Simulation summary

crystal  symmetry  system  functional  surface energy [J/m²]
ZnTiO3 (zinc metatitanate)  Cmc2_1, No. 36  (010) facet, 13.7-Å-thick slab  r2SCAN meta-GGA  0.61